Calculated properties

compound & symmetry & system & functional & E_surf [J/m2] \\
\hline
monoclinic Pt₄IrNi₃Ta₄ & Pm, monoclinic & (0 1 0) surface, treated as non-magnetic & r²SCAN & 2.08 \\
tetragonal LiSiBO₄ & I4̄, tetragonal & (1 1 2) surface & r²SCAN & 1.28 \\
rhombohedral Co₃MnNbSi & R3m, rhombohedral & (202̄5) surface & r²SCAN & 2.65 \\
orthorhombic Be₄CdTe₅ & Cmc2₁, orthorhombic & (5 1 0) surface & r2SCAN+rVV10 & 0.45 \\